HSE06+SOC run on rhombohedral Cu₂MgRh₄S₈ (R-3m, no. 166) finished: undoped Seebeck coefficient with scattering by density of states (600 K) = -821 μV/K, undoped Seebeck coefficient with scattering by density of states (900 K) = -555 μV/K
r²SCAN+SOC run on monoclinic Sr₂Ca₃P₄ (P2₁/c, no. 14) (remark: The undoped crystal's own electrons and holes change the coefficient by 10 μV/K or more up to 10¹⁹ per cm³ at 900 K, and the second set's often at heavier doping and lower temperature too. Those values hang on the gap, and on giving electrons and holes the same relaxation time. r2SCAN usually makes a gap too narrow. HSE06 gives these bands a gap of 1.53 eV) finished: undoped Seebeck coefficient (best conducting, 600 K) = 118 μV/K, undoped Seebeck coefficient (best conducting, 900 K) = -4 μV/K, undoped Seebeck coefficient (second, 600 K) = -847 μV/K, undoped Seebeck coefficient (second, 900 K) = -622 μV/K, undoped Seebeck coefficient (third, 600 K) = 370 μV/K, undoped Seebeck coefficient (third, 900 K) = 268 μV/K
r2SCAN run on trigonal Mg₂CdO₃ (P-3m1, no. 164), T/K = 300 finished: cubic forces at classical thermal displacements percent of harmonic = 16, four phonon percent of heat carrying phonons scattering = 7, tunnelling percent of conductivity = 4
r2SCAN run on trigonal CaZn₂F₆ (P-31m, no. 162) finished: rms displacement along one axis at 298 K (Ca) = 0.092 Å, rms displacement along one axis at 298 K (Zn) = 0.094 Å, rms displacement along one axis at 298 K (F) = 0.115 Å
r²SCAN+SOC run on rhombohedral PdPt₃Se₈ (R-3m, no. 166), electrons (remark: The undoped crystal's own electrons and holes change the coefficient by 10 μV/K or more up to 10²⁰ per cm³ at 300 K, up to 10²⁰ at 600 K and up to 10²⁰ at 900 K, and the second set's often at heavier doping and lower temperature too. Those values hang on the overlap, and on giving electrons and holes the same relaxation time. r2SCAN can close a real gap. HSE06 gives these bands a gap of 0.06 eV) finished: Seebeck coefficient at 600 K (doping 1e+18 per cm³) = -33 μV/K, Seebeck coefficient at 600 K (doping 1e+19 per cm³) = -36 μV/K, Seebeck coefficient at 600 K (doping 1e+20 per cm³) = -62 μV/K, Seebeck coefficient at 600 K (doping 1e+21 per cm³) = -55 μV/K
r²SCAN+rVV10 run on KBiS2 (R-3m) finished: mean on site force constant (K) = 39 N/m, mean on site force constant (Bi) = 92 N/m, mean on site force constant (S) = 73 N/m
HSE06+SOC run on monoclinic Sr₂PtTeO₆ (C2/m, no. 12), holes finished: Seebeck coefficient at 300 K (doping 1e+18 per cm³) = 699 μV/K, Seebeck coefficient at 300 K (doping 1e+19 per cm³) = 500 μV/K, Seebeck coefficient at 300 K (doping 1e+20 per cm³) = 302 μV/K, Seebeck coefficient at 300 K (doping 1e+21 per cm³) = 112 μV/K
r²SCAN+U run on MnSnO4 (I-4m2), at 600 K finished: cubic forces at classical thermal displacements percent of harmonic = 19, four phonon percent of heat carrying phonons scattering = 15, tunnelling percent of conductivity = 7